Computed values

gallium nitride, Mn substitutional on Ga, charge +1, spin 3/2, about Cs symmetry, nucleus: Ga with 4 N at 1.93 to 2.01 Å, 3.21 Å from the atom with the most spin / DD-PBE0 on HSE06 geometries / quadrupole coupling eQVzz/h of ⁶⁹Ga 18.9 MHz / net spin on the atom (in its Voronoi cell) 0.007 electrons
beta-gallium(III) oxide in C2/m, Fe substitutional on Ga, charge -1, spin 2, on the Ga site with 6 O at a mean 2.00 Å, about Cs symmetry, nucleus: Ga with 4 O at 1.80 to 1.88 Å, 3.28 Å from the atom with the most spin, mean of 2 alike / PBEsol on HSE06 geometries / quadrupole coupling eQVzz/h of ⁶⁹Ga -19.7 MHz / net spin on the atom (in its Voronoi cell) 0.004 electrons